Calculated properties

Formula; Symmetry; Theory; Result
NaLa2BiO6; P2_1/c; r²SCAN; "shortest Bi–O distance 2.09 Å; shortest Na–O distance 2.32 Å; shortest La–O distance 2.38 Å"
ZrTiRu; Imma; r²SCAN; "shortest Ti–Ru distance 2.60 Å; shortest Zr–Ru distance 2.88 Å"
Li2VWO6; P1; r2SCAN+U; "shortest V–O distance 1.69 Å; shortest W–O distance 1.78 Å; shortest Li–O distance 1.94 Å"
HfZr2FeCu2Al3; Amm2; r²SCAN; "shortest Cu–Al distance 2.49 Å; shortest Fe–Al distance 2.56 Å; shortest Hf–Fe distance 2.61 Å; shortest Zr–Fe distance 2.67 Å"
Sr2HgNpO6; C2/m; r²SCAN; "shortest Np–O distance 2.01 Å; shortest Hg–O distance 2.28 Å; shortest Sr–O distance 2.48 Å"
CmBr3; Cmcm; r2SCAN+rVV10; closest curium–bromine separation 2.88 Å
Ag3ZnAl2; Imma; r²SCAN; "shortest Ag–Al distance 2.78 Å; shortest Ag–Zn distance 2.80 Å"
La2PdAl10; I4/mmm; r²SCAN; "distance between nearest aluminum atoms 2.52 Å; shortest Pd–Al distance 2.58 Å; shortest La–Al distance 3.30 Å"